DFT results

| Crystal | Space group | Case | Method | Surface formation energy [J/m²] |
|---|---|---|---|---|
| ScAlSiTe | P-3m1 | (0001) surface | r2SCAN+rVV10 | 0.18 |
| Mg4NbV4P15O48 | P1, No. 1 | (-111)-oriented surface | r2SCAN+U | 0.83 |
| BaNi2P4 | P6222, No. 180 | (0001)-oriented surface, spin-unpolarized | r2SCAN meta-GGA | 0.57 |
| Ti5Re3OsPd | Pm | (100) surface | r2SCAN meta-GGA | 2.75 |
| SrPoO3 | P212121 | (011) surface | r2SCAN meta-GGA | 0.63 |
| Pt4AlGe2Si | P21, No. 4 | (20-1)-oriented surface | r2SCAN meta-GGA | 1.40 |
| FeV3N4 | P63/mmc, No. 194 | (0001)-oriented surface | r2SCAN meta-GGA | 3.13 |
| Hf3O | R-3c, No. 167 | (11-23)-oriented surface | r2SCAN meta-GGA | 1.99 |